Computed values

PBE gives Co3Y2Ge5 (space group No. 15) a largest spin moment on one atom of 0.510 μB. r2SCAN+rVV10 gives Ir2Al9 (space group P21/c) (-3.6% uniaxial strain along [001]) a density of states within about 0.4 eV of the Fermi level of 0.197 states/eV per atom. PBE gives Pb2SbCl (space group No. 156) an elastic constant C11 of 37.33 GPa, an elastic constant C12 of 17.78 GPa, an elastic constant C13 of 16.57 GPa, an elastic constant C33 of 22.13 GPa and an elastic constant C44 of -2.03 GPa. r2SCAN gives NbTiC (space group No. 156) (-1.5% biaxial strain in the (0001) plane, other dimensions held) a theoretical band gap of 0.00 eV.